rev-vdW-DF2 gives Br substituting for Se (next to 3 Sn) in HfSnSe4 (space group P-3m1) (1 in 16) a computed energy of the lowest unoccupied state relative to the highest occupied state of 0.000 eV.
r2SCAN+SOC gives triclinic Zn4AuP7 (space group P1, #1) (middle pair) a computed energy of the lowest unoccupied state relative to the highest occupied state of 0.109 eV.
DFT-r2SCAN gives orthorhombic Hg4SeTe3 (space group Pmn21, #31) a computed energy of the lowest unoccupied state relative to the highest occupied state of 0.000 eV.
HISS gives the point defect Sn(Bi) (site 3 of 4) in triclinic BiBr (space group P-1, #2) (1 in 16) (remark: doubtful: the moment doesn't fit the electron count, so bands are partly filled on this k-mesh) a computed energy of the lowest unoccupied state relative to the highest occupied state of 0.000 eV, a net spin magnetization integrated over the cell of 0.500 μ_B and a largest local spin magnetic moment μ_spin of 0.170 μ_B.
DD-RSH-CAM gives the neutral point defect V(H) in monoclinic Na2HOBr (space group P21/m, #11) (30-atom cell) a computed energy of the lowest unoccupied state relative to the highest occupied state of 6.473 eV, a net spin magnetization integrated over the cell of 1 μ_B and a largest local spin magnetic moment μ_spin of 0.927 μ_B.
DFT-HSE06 predicts that the point defect Ni(Si) in β-MoSi2 (space group P6222, #180) (1 in 18) has a computed energy of the lowest unoccupied state relative to the highest occupied state of 0.000 eV.
DFT-HSE06 gives trigonal In2Ga4P3Sb3 (space group P3m1, #156) a computed energy of the lowest unoccupied state relative to the highest occupied state of 0.066 eV.
HISS predicts that the neutral point defect Cu(i) in hexagonal KCuS (space group P63/mmc, #194) (24-atom cell) has a computed energy of the lowest unoccupied state relative to the highest occupied state of 1.097 eV, a net spin magnetization integrated over the cell of 1 μ_B and a largest local spin magnetic moment μ_spin of 0.130 μ_B.
DFT-HSE06 predicts that the point defect S(C) (6-fold site) in rhombohedral Al6C3N2 (space group R-3m, #166) (1 in 12) has a computed energy of the lowest unoccupied state relative to the highest occupied state of 0.092 eV and a largest local spin magnetic moment μ_spin of 0.000 μ_B.
DFT-HSE06 predicts that triclinic Sc4InGaON5 (space group P1, #1) (close pair) has a computed energy of the lowest unoccupied state relative to the highest occupied state of 0.000 eV.
DFT-HSE06 predicts that the neutral point defect Al(As) (next to 2 Al and 2 In) in triclinic In4AlP2As3 (space group P1, #1) (30-atom cell) has a computed energy of the lowest unoccupied state relative to the highest occupied state of 0.000 eV.
DFT-HSE06 gives trigonal RbKSn2Bi2 (space group P3m1, #156) a computed energy of the lowest unoccupied state relative to the highest occupied state of 0.167 eV.
DFT-r2SCAN predicts that Bi substituting for Au in Ca2AuN (space group Cmcm) (12.5% Bi) (remark: doubtful: the moment doesn't fit the electron count, so bands are partly filled on this k-mesh) has a computed energy of the lowest unoccupied state relative to the highest occupied state of 0.000 eV.
DFT-PBEsol predicts that the neutral point defect V(Zn) (site 2 of 3) in monoclinic MgHgZn3Te5 (space group Cm, #8) (30-atom cell) has a computed energy of the lowest unoccupied state relative to the highest occupied state of 0.000 eV.
r2SCAN+rVV10 gives rhombohedral AgInSe2 (space group R-3m, #166) a computed energy of the lowest unoccupied state relative to the highest occupied state of 0.000 eV.
DD-r2SCANH predicts that the point defect Cr(Ag) in orthorhombic AgNCO (space group Cmcm, #63) (12.5% Cr) has a computed energy of the lowest unoccupied state relative to the highest occupied state of 0.968 eV, a net spin magnetization integrated over the cell of 5 μ_B and a largest local spin magnetic moment μ_spin of 3.796 μ_B.